{"compound": "GaAl4PAs4", "space_group": "No. 44", "method": "DFT-r2SCAN", "hole mass (harmonic mean over directions) [m_e]": 0.262}
{"compound": "Cd4SnSe5", "space_group": "No. 82", "method": "SCAN+rVV10", "remark": "doubtful", "hole mass (harmonic mean over directions) [m_e]": 5.739}
{"compound": "LiZrPtGa", "space_group": "No. 216", "method": "DFT (LDA)", "hole mass (harmonic mean over directions) [m_e]": 0.611}
{"compound": "GaAl2N3", "space_group": "P3m1", "method": "DFT-PBEsol", "remark": "doubtful", "hole mass (harmonic mean over directions) [m_e]": 0.573}
{"compound": "C3H5N9", "space_group": "No. 2", "system": "(001) biaxial strain, ε∥ = +3%, ε⊥ = 0", "method": "rVV10", "remark": "doubtful", "hole mass (harmonic mean over directions) [m_e]": 5.705}
{"compound": "Cs4F3Br", "space_group": "No. 47", "method": "DFT-HSE06", "remark": "doubtful", "hole mass (harmonic mean over directions) [m_e]": 1.089}
{"compound": "LaSeCl", "space_group": "Pmmn", "system": "on the lattice of YSeCl", "method": "r²SCAN+D3(BJ)", "remark": "doubtful", "hole mass (harmonic mean over directions) [m_e]": 0.557}
{"compound": "Na2Au2SeS5", "space_group": "No. 5", "method": "DFT-r2SCAN", "hole mass (harmonic mean over directions) [m_e]": 1.202}
{"compound": "C14H18Ag2Cl4N2", "space_group": "C2/m", "method": "TPSS", "remark": "doubtful", "hole mass (harmonic mean over directions) [m_e]": 3.087}
{"compound": "NaAlAg2Cl6", "space_group": "R3", "system": "at 6 GPa", "method": "DFT-r2SCAN", "remark": "doubtful", "hole mass (harmonic mean over directions) [m_e]": 4.238}
{"compound": "Na2ScInCl6", "space_group": "R3", "system": "+2.25% uniaxial strain along [1-100]", "method": "DFT-r2SCAN", "remark": "doubtful", "hole mass (harmonic mean over directions) [m_e]": 8.722}
{"compound": "21R-SiC", "space_group": "R3m", "system": "+6.75% shear strain between [1-100] and [0001]", "method": "DFT-r2SCAN", "hole mass (harmonic mean over directions) [m_e]": 0.553, "energy relative to the unstrained cell [meV/atom]": 25.91, "shear stress [GPa]": 11.87, "experimental value": "unstrained SiC (4H, P63mc): hole mass = 1 m_e (300 K)"}
{"compound": "Ca2HfTiO6", "space_group": "No. 87", "system": "at a pressure of 6 GPa", "method": "DFT-PBEsol", "remark": "doubtful", "hole mass (harmonic mean over directions) [m_e]": 0.702}
{"compound": "C15H7Cl2N4O2", "space_group": "No. 14", "system": "at a pressure of 0.5 GPa", "method": "rVV10", "remark": "doubtful: the gap is so narrow that the bands may be inverted", "hole mass (harmonic mean over directions) [m_e]": 0.905}
{"compound": "YSc3In2N6", "space_group": "No. 38", "system": "-2.4% (001) biaxial strain", "method": "AM05", "remark": "doubtful", "hole mass (harmonic mean over directions) [m_e]": 0.634}
{"compound": "Mo4SeTe7", "space_group": "No. 156", "system": "-2.4% (0001) biaxial strain", "method": "DFT (LDA)", "hole mass (harmonic mean over directions) [m_e]": 0.749, "energy relative to the unstrained cell [meV/atom]": 16.10, "mean in-plane stress, positive in tension [GPa]": -4.643}
{"compound": "Ca2CdO3", "space_group": "No. 164", "method": "mBEEF", "hole mass (harmonic mean over directions) [m_e]": 0.924}
{"compound": "P3Cl14Br", "space_group": "No. 87", "system": "uniaxially strained by -2% along [110]", "method": "DFT-r2SCAN", "remark": "doubtful", "hole mass (harmonic mean over directions) [m_e]": 4.747}
{"compound": "Cu4CdHgBr8", "space_group": "No. 38", "method": "GFN1-xTB (tight binding)", "remark": "doubtful", "hole mass (harmonic mean over directions) [m_e]": 3.619}
{"compound": "Sc2AlN3", "space_group": "Cm", "method": "DFT-PBEsol", "hole mass (harmonic mean over directions) [m_e]": 0.419}
{"compound": "Mg2Cu3SbO6", "space_group": "R-3c", "method": "DFT-r2SCAN", "remark": "doubtful", "hole mass (harmonic mean over directions) [m_e]": 4.108}
{"compound": "CaPdCl4", "space_group": "I4/mcm", "method": "DFT-r2SCAN", "hole mass (harmonic mean over directions) [m_e]": 2.111}
{"compound": "ramsdellite-type TiO2", "system": "uniaxially strained by +1.5% along [010]", "method": "GFN1-xTB (tight binding)", "hole mass (harmonic mean over directions) [m_e]": 1.185, "energy relative to the unstrained cell [meV/atom]": 1.720, "uniaxial stress, positive in tension [GPa]": 3.723, "experimental value": "unstrained TiO2 (anatase, I41/amd): hole mass = 0.8 m_e"}
{"compound": "Ga5ScN6", "space_group": "Pmm2", "method": "LAK", "hole mass (harmonic mean over directions) [m_e]": 0.558}